PBEsol on rescaled r²SCAN geometries predicts that nitrogen at an interstitial site (N_i) in metallic silver (Ag) (space group Fm-3m) (ground-state site, N–Ag coordination number 6, nitrogen uptake from NH3 with H2 evolution) (remark: the same calculation in r2SCAN missed its lab check on heats of solution) has a solution energy (without zero-point energy) of 4.15 eV and a solution energy (with zero-point energy from r2SCAN) of 3.71 eV. HSE06-D3(BJ)//r²SCAN+rVV10 predicts that the etch step (*O)3SiF + HF(g) + H2O(g) → (*O)2SiF2 + *OH + H2O(g) (HF breaking the Si-O back bond, with H2O as the proton's relay) on α-cristobalite SiO2(101) with 4.9 NH2 per nm² (in-plane cell area of 1.63 nm²) (remark: r2SCAN+rVV10 missed its lab check on barriers; the surface is metastable, as it has a lower form) has a transition-state energy (relative to the separated reactants) of 0.28 eV and a reverse barrier (from the adsorbed products) of 0.57 eV. rev-vdW-DF2 gives the band of the O-H stretch of hydrogen-bonded OH bonded to two Al (2 modes per cell) at the reacting site before the step O-H* + (O)2MoF4* → (O)3MoF3* + HF (earlier: MoF6 binds at O-H and loses F as HF, then the grafted group loses F as HF to another O-H) on hydroxylated (0001) surface of α-Al2O3 at a bridging OH coverage of 15.3 nm⁻² (simulation cell of 1.4 nm²) (remark: not checked against measurements) an infrared intensity (per cell, field normal to the surface) of 51 km/mol. BEEF-vdW on rev-vdW-DF2 geometries predicts that an ordered monolayer of the carboxylic acid C12H22O2 (R-COOH → RCOO* + ½ H2, R = undec-10-enyl) on clean Ta(110) single-crystal surface (2-molecule cell, 5.21 molecules/nm²) (remark: not checked against measurements; a carboxylate has bent over, and binds through its carbon too) has a reaction energy per molecule (from the uncoated surface and the gas, negative if favourable) of -3.11 eV. PBEsol + Landauer transport predicts that intergranular B in bcc W (Σ19 (116)[1-10] symmetric tilt boundary) (interstitial, 3.23 solute atoms/nm²) (remark: the same calculation in r2SCAN missed its lab check on pure metals' clean boundaries; the functionals differ widely on the added resistance; may not be converged) has a specific resistance added to the clean boundary's of -0.020 fΩ m², a specific resistance of 1.16 fΩ m², a mean electron reflection probability of 52.7 % and a Landauer conductance per area of 0.4538 ×10¹⁵ S/m². harmonic transition-state theory on RPBE//rev-vdW-DF2 gives the surface reaction BH2Cl_ads → BH2_ads + Cl_ads on single-crystal Rh(100) a log10 of the forward rate constant in s⁻¹ (200 °C) of 12.6, a log10 of the forward rate constant in s⁻¹ (300 °C) of 12.6, a log10 of the forward rate constant in s⁻¹ (400 °C) of 12.6, a log10 of the backward rate constant in s⁻¹ (300 °C, per site at unit coverages) of 2.4 and a log10 of the reaction probability per collision from the gas (300 °C) of 0.0. r2SCAN predicts that the vacancy-carbon pair (VN–CSi) in beta-trisilicon tetranitride (3-fold Si-coordinated N site, mean distance 1.74 Å, total magnetic moment 0 μB for q = -1 and 1 μB for q = -2, metastable configuration for q = -2) (remark: such barriers missed their lab check, and real ones can be far lower) has a classical capture barrier from the configuration-coordinate curves (electron capture at charge -1) of 0.10 eV and a Marcus capture barrier (electron capture at charge -1) of 0.10 eV. r²SCAN+rVV10 predicts that an MFM capacitor at V = 0 (film: Pca21 Hf0.5Zr0.5O2 (001), both electrodes: TiN (111) with Ti termination) (8 cation planes thick, ordered alloy, rock-salt TiN strained to fit the film, abrupt single-domain model, polarization counted from cubic fluorite, with 1/2 O added and 1/2 H added for each outermost cation at its top interface, polarized away from the top interface, at the interface that the polarization points away from) (remark: not checked against measurements; the film became distorted at an interface) has a greatest height of the film's O beyond its outermost cations of 1.76 Å. transition-state theory on HSE06-D3(BJ)//r²SCAN+rVV10 gives the reaction Ga(CH3)2* + H* → GaCH3* + CH4(g) (elimination from an adsorbed fragment; the group's CH3 leaves with the other site's H) at the two atoms of one dimer (Ge-Ga(CH3)2 and Ge-H) on otherwise H-covered Ge(001)-2×1 (2.56 nm² cell) (remark: not checked against measurements) a log10 of the rate constant of crossing the barrier in s⁻¹ (300 °C) of -3.1, a log10 of the rate constant of crossing the barrier in s⁻¹ (400 °C) of -0.8 and a log10 of the rate constant of crossing the barrier in s⁻¹ (500 °C) of 0.9. r2SCAN predicts that an O atom (bonded to 3 In and 1 Zn at 2.09 to 2.19 Å) in amorphous In-Ga-Zn oxide (In:Ga:Zn = 3:2:1) (defect-free, quenched sample 4) (remark: such values missed their lab check; a learned potential made the glass) has a quadrupole coupling C_Q of ¹⁷O of -2.60 MHz and a field-gradient asymmetry η of 0.83. G0W0@ωB97X-D3(BJ)//ωB97X-D3(BJ) predicts that gaseous GeMe(OMe)2 (name: dimethoxo(methyl)germanium) (remark: not checked against measurements) has a binding energy of occupied level 13 (counted from the highest, with levels of like energy grouped) of 15.5 eV, a binding energy of occupied level 14 (counted from the highest, with levels of like energy grouped) of 15.8 eV, a binding energy of occupied level 15 (counted from the highest, with levels of like energy grouped) of 17.5 eV, a binding energy of occupied level 16 (counted from the highest, with levels of like energy grouped) of 22.0 eV, a binding energy of occupied level 17 (counted from the highest, with levels of like energy grouped) of 22.9 eV and a binding energy of occupied level 18 (counted from the highest, with levels of like energy grouped) of 30.3 eV. DD-r²SCAN gives N on O's site next to N on O's site in Si2N2O (space group Cmc21) (in its lowest form at each charge) (remark: not checked against measurements) a transition level above valence band (+2/+1) of 0.87 eV, a pressure coefficient of the transition level's height above the valence band (+2/+1) of -5 meV/GPa and a pressure coefficient of the transition level's depth below the conduction band (+2/+1) of 68 meV/GPa. r2SCAN predicts that an O atom (bonded to 3 In and 1 Ga; 3.04 Å from the defect) at interstitial H (charge +1; as a hydroxyl; nearest metals In at 2.3 Å, In at 2.5 Å, In at 2.8 Å, In at 2.8 Å and In at 2.8 Å) in a-InGaO (In:Ga = 2:1) (remark: such values missed their lab check; a learned potential made the glass) has a quadrupole coupling C_Q of ¹⁷O of -2.57 MHz and a field-gradient asymmetry η of 0.72. r2SCAN predicts that the magnesium-boron pair (MgB–BN) in h-boron nitride (space group P63/mmc) (at the measured lattice, charge +3, atom: Mg with 3 N at 2.11 to 2.19 Å and 4 B at 2.36 to 2.57 Å, part of the defect) has a Bader charge of Mg (ground state) of 1.65 e. LC-ωPBE + transition-state theory with a kT/h prefactor predicts that missing O atom near the interface of a GeO2 film on Ge(001) (5.1 Å into the amorphous GeO2 from interface 2, total charge 0, reaction: Ge-Ge + a free H atom → Ge• + H-Ge, or a bridge of H) (remark: one path at one site in one model; not checked against measurements) has a log10 of the zero-point-corrected reverse rate per second (at 125 °C) of -14.7 and a log10 of the zero-point-corrected reverse rate per second (at 400 °C) of -3.2. HISS gives interstitial oxygen close to the interface of m-HfO2(001) with amorphous SiO2 (2.1 Å into the monoclinic HfO2 from interface 1, bonded to 1 O at charge +2, bonded to 1 Hf + 2 Si at charge -2, Fermi level at the VBM of monoclinic HfO2, against O2 molecules) (remark: one site in one model; not checked against measurements) a formation energy (charge -1) of 3.93 eV. DD-PBE0 on HSE06 geometries predicts that the vacancy-tungsten pair (VO–WHf) in hafnium zirconate (HfZrO4) (space group Pc) (polar orthorhombic phase, Hf and Zr in alternate (001) planes, charge +1, spin 1/2, on the O site with 2 Hf and 2 Zr at a mean 2.19 Å, about C1 symmetry, nucleus: Zr with 6 O at 2.03 to 2.34 Å, 3.35 Å from the atom with the most spin) (remark: hardly checked against measurements for such a metal; the isotropic part lacks core polarization) has an axial ⁹¹Zr hyperfine coupling b (A∥ = a + 2b) of 1.14 MHz. HSE06 gives interstitial N in PbZrO3 (space group Pbam) (with the pure elements as reservoirs) (remark: a lower state may be missing; an unsure finite-size correction; not checked against measurements) a formation energy with Fermi level at valence band top (charge +5) of -1.84 eV. rev-vdW-DF2//r²SCAN+rVV10 predicts that the reaction O-SnMe3* + H2O → O-SnMe2(OH)* + CH4 (co-reactant's ligand exchange; following O-H* + SnMe4 → O-SnMe3* + CH4; the grafted Sn is bonded to one O of the surface) on hydroxylated wurtzite ZnO(0001) with 5.6×10¹⁴ cm⁻² bridging OH groups (surface supercell of 1.08 nm²) (remark: r2SCAN+rVV10 missed its lab check on barriers; a higher saddle may lie on the way; the barrier may be largely the molecule's release from another site; the polar slab has an unscreened field; the saddle covers only a later part of the step) has an activation barrier (from the adsorbed state) of 1.26 eV and a transition-state energy (relative to the separated reactants) of 0.06 eV. DD-RSH-CAM predicts that Na on Ge's site in zinc-blende GeSi (space group F-43m) (remark: not converged with the cell's size) has a zero phonon line (electron capture at charge 0) of 0.54 eV. rev-vdW-DF2 gives outward diffusion of H at the Pd(111) surface (the most weakly bound atom of an adsorbed layer of 10.1 H atoms/nm² (6 per cell), with the others left on the surface, from its most stable site up to 2.15 Å deep to that on the surface) (remark: not checked against measurements) an overall barrier (without zero-point energy) of 0.06 eV, a zero-point correction to the barrier of 0.07 eV and a rate prefactor (300 °C) of 5.5e+12 s⁻¹. HSE06 on r²SCAN geometries gives an O atom (bonded to 3 Ga at 1.86 to 1.95 Å) (the higher in coupling of 2 such) in a-GaZnO (Ga:Zn = 2:1) (undefected host, quenched structure no. 5) (remark: such values missed their lab check; a learned potential made the glass) a quadrupole coupling C_Q of ¹⁷O of 6.33 MHz. ωB97X-D3(BJ) gives an intermediate of the gas-phase ligand exchange Pt(CH3)2(cod) + AlH(CH3)2 → PtH(CH3)(cod) + Al(CH3)3 (singlet, with both the old and the new bonds; cod: 1,5-cyclooctadiene) a Al-C distance (bond that the reaction forms) of 2.11 Å and a Al-C Mayer bond order (bond that the reaction forms) of 0.61. HSE06 on r²SCAN+rVV10 geometries gives wurtzite ZnS with 33.3% Cd on the cation sublattice (cell relaxed to zero stress, single Zn32Cd16S48 SQS, all units switched together via the layered hexagonal phase) a calculated band gap (at the transition state) of 2.53 eV. PBEsol ΔSCF on r²SCAN+rVV10 geometries gives a surface O atom (bonded to Ga and In, and to Al of the adsorbate; 1.2 Å below the adsorbate-free surface's top heavy atom) beside the adsorbed product of the step O-AlEt2* + H2O → O-AlEt(OH)* + C2H6 (earlier: AlEt3 monomer binds at O-H and loses Et as C2H6) on amorphous InGaZnO4 bearing 6.9 OH groups per square nanometer (surface coverage 0.86 nm⁻²) (remark: its lab check passed, but had no case like this; one small patch, and a learned potential made the glass; the surface is metastable, as it has a lower form; the product may have lower forms) a core-level O 1s binding energy (from the vacuum level of the adsorbate-free surface, calibrated to one measured line) of 535.43 eV and a core-level O 1s binding-energy shift (relative to the substrate's own line) of 0.79 eV. LDA on r²SCAN+rVV10 geometries gives a shorted capacitor of polar (Pca21) Hf0.5Zr0.5O2 (001) on Ti-ended TiN(111) and under RuAl(110) (8 cation planes thick, ordered alloy, rock-salt TiN and CsCl-type RuAl strained to fit the film, abrupt single-domain model, polarization counted from cubic fluorite, polarized away from the top interface) (remark: not checked against measurements; the film became distorted at an interface) an out-of-plane electric field in the film (negative if it opposes the polarization) of -5.6 MV/cm. transition-state theory on r²SCAN+rVV10 gives the reaction SbH3(g) → SbH2* + H* (dissociative adsorption) at the two atoms of the upper terrace's last dimer (bare Si and bare Si) on Si(001)-(2×1) with SB steps having rebonded edges and H passivation away from the reaction site (surface supercell of 4.73 nm²) (remark: this method missed its lab check on barriers; a barrierless path may exist; a lower path may exist) a log10 of the rate constant of crossing the barrier in s⁻¹ (from the adsorbed state, 800 °C) of 12.2. rev-vdW-DF2 predicts that Mo(CH2CHCH2)4 adsorbed on Mo(110) with a precoverage of 9.1 NH nm⁻² (A = 1.75 nm²) (remark: the layer rearranges into a higher form than its reference, and a lower one may exist; the layer has a lower arrangement that the search missed) has a shortest bond from adsorbate C to surface Mo of 2.20 Å, a shortest bond from adsorbate H to surface Mo of 2.09 Å, a longest Mo-C bond length within the adsorbate of 2.60 Å and a longest C-C bond length within the adsorbate of 1.54 Å. r2SCAN predicts that one impact of a neutral 15 eV Ar atom on monolayer of WSe2 (incident along the normal, aimed at a point 0.1 Å from the highest W atom, on a line that passes 1.84 Å from Se at the top and 1.87 Å from Se at the top, slab at 0 K, at the moment of the greatest force on the projectile) (remark: not checked against measurements; one trajectory, not a mean) has a potential energy (relative to the slab at rest and the projectile far away) of 11.22 eV. rev-vdW-DF2 gives the reaction CH3N(CH2)CH2* → CH3N(CH)CH2* + H* on Al-terminated NiAl(100) a C-H distance in the transition state (breaking bond) of 1.57 Å, a magnitude of the transition state's imaginary frequency (rigid slab) of 612 cm-1, a net Bader charge on the adsorbate in the transition state of -1.52 e and a zero-point correction to the forward barrier of -0.17 eV. PBEsol predicts that Zn at the Cu(111)/B1-TaN(111) CSL interface (Ta termination) (solute coverage 1 atom per 0.72 nm², 13:9 coincidence cell, 13.9° rotation, TaN strained -2.3% and -2.3%) (remark: the same calculation in r2SCAN missed its lab check; an idealized interface, with no sites tried inside the TaN; the partner has distorted; the conductor would break within itself first) has a Rice-Wang change in the work of separation per solute atom (negative if embrittling) (solute on the TaN fracture surface) of -0.15 eV. HSE06-D3(BJ)//r²SCAN+rVV10 predicts that the etch step *OH + *OH → *O + H2O(g) (H2O forming from OH and a neighbouring OH; once the site has reacted with 2 HCl) on pristine rutile GeO2(110) (in-plane cell area of 1.07 nm²) (remark: not checked against measurements; sensitive to the slab's thickness; the initial surface may have a lower form) has an activation barrier of 2.25 eV and a reverse barrier (from the adsorbed products) of 0.79 eV.